compound	system	theory	remark	result
cadmium-doped AlSb (F-43m) with a dopant concentration of 5.4×10²⁰ atoms/cm³ (3.12% of the aluminum replaced)	regular array of uncharged dopant atoms, r2SCAN+rVV10-optimized cell of the undoped host, spin-orbit effects omitted	TASK on r2SCAN geometries	not checked against measurements	energy of the conduction valley at L relative to the band edge (undoped host) 0.373 eV; change on doping in the energy of the conduction valley at L relative to the band edge -0.001 eV; energy of the conduction valley at Γ relative to the band edge (undoped host) 0.956 eV; change on doping in the energy of the conduction valley at Γ relative to the band edge -0.005 eV
magnesium-doped GaSb (F-43m) with a dopant concentration of 2.7×10²⁰ atoms/cm³ (1.56% of the gallium replaced)	regular array of uncharged dopant atoms, r2SCAN+rVV10-optimized cell of the undoped host, spin-orbit effects omitted	LAK on r2SCAN geometries	not checked against measurements	energy of the conduction valley at L relative to the band edge (undoped host) 0.129 eV; change on doping in the energy of the conduction valley at L relative to the band edge -0.005 eV; energy of the conduction valley at 0.81 of the way from Γ to X relative to the band edge (undoped host) 0.464 eV; change on doping in the energy of the conduction valley at 0.81 of the way from Γ to X relative to the band edge -0.009 eV
manganese-doped SiGe (F-43m) with a dopant concentration of 3.7×10²⁰ atoms/cm³ (1.56% of the germanium replaced)	ordered alloy, periodic dopants in charge state q = 0, undoped lattice parameters from r2SCAN, w/o SOC	TASK on r2SCAN geometries	not checked against measurements; its carriers are neither clearly free nor bound	energy of the conduction valley at L relative to the band edge (undoped host) 0.541 eV; change on doping in the energy of the conduction valley at L relative to the band edge 0.011 eV
Si-substituted GaP (F-43m, P-site dopant fraction 6.25%, dopant concentration 1.5×10²¹ cm⁻³)	periodically repeated neutral dopants, lattice constants fixed at the undoped r2SCAN values, no SOC	r2SCAN	not checked against measurements	energy of the conduction valley at L relative to the band edge (undoped host) 0.186 eV; change on doping in the energy of the conduction valley at L relative to the band edge 0.025 eV; energy of the conduction valley at Γ relative to the band edge (undoped host) 0.485 eV; change on doping in the energy of the conduction valley at Γ relative to the band edge 0.123 eV
Ge-substituted AlSb (F-43m, Al-site dopant fraction 6.25%, dopant concentration 1.1×10²¹ cm⁻³)	regular array of uncharged dopant atoms, r2SCAN+rVV10-optimized cell of the undoped host, spin-orbit effects omitted	r2SCAN	not checked against measurements	energy of the conduction valley at L relative to the band edge (undoped host) 0.229 eV; energy of the conduction valley at Γ relative to the band edge (undoped host) 0.626 eV
GaSb (F-43m) with Ge on 1.56% of the Ga sites (2.7×10²⁰ cm⁻³)	periodic array of neutral dopants, at the undoped r2SCAN+rVV10 lattice, no spin-orbit coupling	r2SCAN	not checked against measurements	energy of the conduction valley at L relative to the band edge (undoped host) 0.194 eV; energy of the conduction valley at 0.81 of the way from Γ to X relative to the band edge (undoped host) 0.558 eV
hafnium-doped GaAs (F-43m) with a dopant concentration of 6.9×10²⁰ atoms/cm³ (3.12% of the gallium replaced)	periodically repeated neutral dopants, lattice constants fixed at the undoped r2SCAN values, no SOC	TASK on r2SCAN geometries	not checked against measurements	energy of the conduction valley at L relative to the band edge (undoped host) 0.337 eV; change on doping in the energy of the conduction valley at L relative to the band edge -0.006 eV
Br-substituted ZnTe (F-43m, Te-site dopant fraction 6.25%, dopant concentration 1.1×10²¹ cm⁻³)	regular array of uncharged dopant atoms, r2SCAN+rVV10-optimized cell of the undoped host, spin-orbit effects omitted	HSE06 on r2SCAN geometries	not checked against measurements	energy of the conduction valley at L relative to the band edge (undoped host) 0.398 eV; change on doping in the energy of the conduction valley at L relative to the band edge 0.227 eV